trigonal B2NP(11-20) slab in P3m1, trigonal, 8.6 Å slab; PBEsol; surface energy 0.07 J/m2
trigonal InGaAlSb3(11-20) slab in P3m1, trigonal, 4.4 Å slab; PBEsol; mean distance to the nearest neighbour 2.652 Å; distance between the film's outermost nuclei 3.085 Å; shortest distance between two atoms 2.607 Å
tetragonal NaAlSi in P4/nmm, tetragonal, neutral aluminum vacancy, supercell of 24 atoms; r2SCAN; mean outward shift of the defect site's first shell of neighbours 0.011 Å; largest shift of a host atom 0.079 Å
FeNiB in Ima2, (010) surface, 7.5 Å film; r2SCAN; density of states within about 0.2 eV of the Fermi level 0.486 states/eV per atom; spin polarisation near the Fermi level -53.91 %; largest spin moment on one atom 2.756 μB